| Compound | Space group | Theory | Total magnetic moment per atom [Bohr magnetons per atom] |
|---|---|---|---|
| SrCdGe | Pnma | r2SCAN | 0.00 |
| HfNbO4 | I4_1md | r2SCAN+rVV10 | 0.00 |
| Ba2Al2I | P6_3/mmc | r2SCAN | 0.00 |
| ordered Ba0.75Sr0.25MoO4 | P1 | HSE06 | 0.00 |
| Sc4Sn2C | I4/mmm | r2SCAN | 0.00 |
| MnPd4 | I4/m | r2SCAN | 0.00 |
| Li2ThN2 | P-3m1 | r2SCAN | 0.00 |
| Sc2Ni2Hg | Cmmm | r2SCAN | 0.00 |